First-principles data

Crystal, Space group, System, Functional, Remark, Result
In₂TeSe, R3m, "two-dimensional structure, 1 layer thick", PET-MAD-S 1.6+D3(BJ) (machine-learned potential), -, cleavage energy 0.29 J/m²
LaMn₂Ge₂, I4/mmm, "(101)-oriented surface, 11.3-Å-thick slab", DFT-LDA, doubtful: it includes the strain energy of another functional's geometry, surface energy 1.80 J/m²
WGeSi, I4mm, "(100)-oriented surface, 8.1-Å-thick slab", DFT (PBE), -, density of states within about 0.2 eV of the Fermi level 0.548 states/eV per atom
Ga₂Al₃AsSb₄, Cm, -, r2SCAN meta-GGA, -, calculated widest gap near the Fermi level 0.638 eV; calculated gap between filled and empty levels 0.638 eV